Computed values

With DFT (r2SCAN), we obtain for tetragonal PbGeTe4 [I422] (+1% biaxial strain in the (001) plane, other dimensions held) a mean distance to the nearest neighbour of 2.970 Å, a shortest distance from Te to its first shell of neighbours of 2.787 Å and a longest distance from Te to its first shell of neighbours of 2.787 Å. Calculations on triclinic GaPOS3 [P1] (-1.2% uniaxial strain along [001]) with hybrid DFT (HSE06) yield a computed band gap of 4.14 eV. Calculations on hexagonal Ta2Al [P6_3/mmc] with DFT (r2SCAN) yield a volume of 17.0 Å³/atom. Calculations on CsCl2 [I4/mmm] with DFT (r2SCAN) yield a lattice constant a of 4.775 Å, a lattice constant c of 20.76 Å, a density of 2.859 g/cm³, a mean distance to the nearest neighbour of 2.793 Å, a shortest distance from Cl to its first shell of neighbours of 2.172 Å and a longest distance from Cl to its first shell of neighbours of 2.751 Å. With hybrid DFT (HSE06), we obtain for rhombohedral CdInBiSe [R3m] (remark: doubtful: it includes the strain energy of another functional's geometry) a formation energy of -0.36 eV/atom. Calculations on NaLiCdTiO4 [I-4] (-1.5% biaxial strain in the (001) plane) with M08-SO yield a computed smallest direct gap of 7.710 eV. Calculations on monoclinic ordered Si0.75Ge0.25Cl2 [Pm] with evGW@r²SCAN yield a computed band gap of 4.54 eV. Calculations on orthorhombic ordered Mg0.2Hg0.8Se0.2Te0.8 [Imm2] with DFT (r2SCAN) yield a formation energy of -0.40 eV/atom. With DFT (LDA), we obtain for ScAl3N4 [P3m1] (-1% biaxial strain in the (0001) plane) an energy relative to the unstrained cell of 2.596 meV/atom and a mean in-plane stress, positive in tension of -3.717 GPa. With DFT (PBEsol), we obtain for trigonal MgBe2Sb2 [P-3m1] a volume of 19.9 Å³/atom. Calculations on tetragonal FeRuCuAl3 [I4/mmm] with PET-OMat-S (machine-learned potential) yield a bulk modulus of 157 GPa. Calculations on monoclinic LaHf2Cd3In6 [C2/m] with DFT (PBEsol) yield a volume of 22.3 Å³/atom. With optB88-vdW, we obtain for tetragonal HfZrAuZn [P4mm] a density of states within about 0.2 eV of the Fermi level of 0.891 states/eV per atom and a mean Fermi velocity of 2.583 10⁵ m/s. With Stillinger-Weber (force field), we obtain for rhombohedral ordered CdS0.2Se0.2Te0.6 [R3m] (-1.6% uniaxial strain along [0001]) (remark: without LO-TO splitting) a highest zone-center phonon frequency of 338 cm-1. Calculations on orthorhombic ordered Sc0.75In0.25N [Pmmm] (-1.2% biaxial strain in the (010) plane) with HSE12 yield a computed band gap of 2.17 eV. Calculations on rock-salt NaF [Fm-3m] (+1.5% biaxial strain in the (111) plane) with DFT (r2SCAN) yield an energy relative to the unstrained cell of 1.472 meV/atom and a mean in-plane stress, positive in tension of 1.487 GPa.